Computed values

germanium selenide, nanosheet, isotropic in-plane strain of -3% by PBEsol -> lowest optical-branch frequency at the BZ center (negative for an imaginary mode) 69.31 cm^-1
wurtzite ZnO [P63mc] by SevenNet-0 (machine-learned potential) -> lowest optical-branch frequency at the BZ center (negative for an imaginary mode) 92.94 cm^-1
trigonal GeSSe [P3m1] by PBE+D3(BJ) -> lowest optical-branch frequency at the BZ center (negative for an imaginary mode) 144.0 cm^-1
Bi2O2S [I4/mmm] by PET-MAD-S 1.6 (machine-learned potential) -> lowest optical-branch frequency at the BZ center (negative for an imaginary mode) 26.04 cm^-1